Calculated properties

[SOGGA] trigonal Pt2AuTe3 (platinum gold telluride) (#164), (0001) face, 15.3 Å film: WF = 4.78 eV
[DFT (PBEsol)] tetragonal ordered TaW0.5Mo0.5(110) slab (#123), 4.5 Å film: WF = 4.67 eV
[MS0] tetragonal Y2Sc2Cu4O4Te3Se (#107): computed energy gap = 0.92 eV
[DFT-LDA] orthorhombic intermetallic CoNi3(100) slab (#44), 3.7 Å film: maximum local spin moment = 1.944 Bohr magnetons
[r2SCAN meta-GGA] Mg2Cd3S5 (R3m), Ag substituting for Mg (site 1 of 2), 1 in 8: unit-cell parameter a = 4.092 Å, lattice parameter c = 50.34 Å, mean distance between the dopant and its 4 nearest neighbours = 2.537 Å, change in cell volume per atom = 0.217 %
[HISS] tetragonal Rb2NaLaF6 (rubidium sodium lanthanum fluoride) (#87): computed energy gap = 9.46 eV
[HSE06 hybrid DFT] tetragonal Li2AlGaSe4 (lithium aluminum gallium selenide) (#111): volumetric mass density = 3.850 g/cm^3, mean nearest-neighbor separation = 2.437 Å, average bond length from Ga to its 4 closest atoms = 2.432 Å, average bond length from Al to its 4 closest atoms = 2.407 Å
[PBEsol+D3(BJ)] tetragonal MgLa2SiO6(100) slab (#87), 10.7 Å film: CBM depth below vacuum = 2.44 eV
[r2SCAN meta-GGA] orthorhombic intermetallic TiNbAl3Pt3 (#25): polycrystalline shear wave velocity = 2.694 km s⁻¹, θD from elastic constants = 359.6 K
[TASK] monoclinic BeCuGaSe3 (beryllium copper gallium selenide) (#8) (remark: doubtful): electron effective mass = 0.21 m_0
[DFT-LDA] triclinic Sn3AsTe2 (#2): density of states within about 0.4 eV of the Fermi energy = 0.440 states/eV per atom
[r2SCAN meta-GGA] UAsTe (P4/nmm), (100) surface, 8.1 Å film: specific surface energy = 0.94 J/m2
[r2SCAN meta-GGA] tetragonal intermetallic VNi2Al (#123) (remark: doubtful: it includes the strain energy of another functional's geometry): E_form = -0.39 eV atom⁻¹
[DFT-LDA] monoclinic BaSrCuO3 (barium strontium copper oxide) (#15) (remark: doubtful: it includes the strain energy of another functional's geometry): mixing energy relative to Ba2CuO3 and Sr2CuO3 in the Immm structure = 28.37 meV atom⁻¹
[HISS] FeCoHfSi2 (I-4m2): density of states within about 0.2 eV of the Fermi energy = 0.247 states/eV per atom
[r2SCAN meta-GGA] tetragonal intermetallic Mg2MnAu9 (#123): unit-cell parameter a = 4.093 Å, lattice parameter c = 12.34 Å
[r2SCAN meta-GGA] hexagonal intermetallic Mg3Y3CuZn2(10-10) slab (#189), 12.8 Å film: WF = 3.09 eV
[SevenNet-0 (machine-learned potential)] rhombohedral Ga5Al2Sb7 (gallium aluminum antimonide) (#160), neutral antisite gallium on the antimony sublattice (site 1 of 7), 42-atom cell, from the pure elements: E_form = 0.61 eV
[HSE06 hybrid DFT] orthorhombic TiIrGe (titanium iridium germanide) (#62), neutral carbon interstitial defect, 24-atom cell, from the pure elements (remark: doubtful: it includes the strain energy of another functional's geometry): E_form = 1.50 eV
[CAM-B3LYP] Mg2InAl3O8 (C2/m), neutral Mg vacancy, 28-atom cell (remark: doubtful): computed max. energy gap near EF = 4.390 eV
[vdW-DF-cx] In2TiO3 (Pnma), (100) surface, 6.0 Å film (remark: doubtful: it includes the strain energy of another functional's geometry): specific surface energy = 0.55 J/m2
[r2SCAN meta-GGA] tetragonal Na3GaI4 (sodium gallium iodide) (#139), (100) face, 9.6 Å film: ionization potential (IP) = 5.08 eV
[HSE06+D3(BJ)] monoclinic HfTaV2S8 (hafnium tantalum vanadium sulfide) (#10): computed energy gap = 0.00 eV
[DFT (PBEsol)] cubic ordered Ta0.5Nb0.5 (#227), niobium-site hafnium, 1 in 16: density of states within about 0.4 eV of the Fermi energy = 1.380 states/eV per atom
[DFT (PBEsol)] monoclinic Ba2RuO2Se2(010) slab (#12), 4.0 Å film (remark: doubtful: the gap is so narrow that the bands may be crossed or inverted): computed energy gap = 0.13 eV
[r2SCAN meta-GGA] tetragonal MgLa2InN (magnesium lanthanum indium nitride) (#123): density of states within about 0.4 eV of the Fermi energy = 0.353 states/eV per atom
[DFT (PBEsol)] Li2RaSnSe4 (I-42m): bulk modulus B0 = 34 GPa
[DD-RSH-CAM] FeSi2 (Cmce), Zr substituting for Fe (site 2 of 2), 1 in 16: computed max. energy gap near EF = 0.966 eV, computed HOMO-LUMO gap = 0.966 eV; vs experiment: undoped FeSi2 (β, Cmce): band gap 0.85 eV (direct, approximate)
[HSE06+D3(BJ)] trigonal HfNbTe4 (hafnium niobium telluride) (#164), niobium-site bismuth, 1 in 4 (remark: doubtful: it includes the strain energy of another functional's geometry): substitutional energy = 1.80 eV
[r2SCAN meta-GGA] tetragonal BaRuRhP2 (barium ruthenium rhodium phosphide) (#119): unit-cell parameter a = 3.978 Å, lattice parameter c = 12.61 Å, volumetric mass density = 6.715 g/cm^3, mean nearest-neighbor separation = 2.544 Å, average bond length from Ru to its 4 closest atoms = 2.325 Å
[DFT-LDA] tetragonal intermetallic HfZrAg(100) slab (#129), 7.7 Å film: WF = 3.34 eV
[HSE06 hybrid DFT] cubic intermetallic IrRhZnAl (#216) (remark: doubtful: it includes the strain energy of another functional's geometry): E_form = -0.90 eV atom⁻¹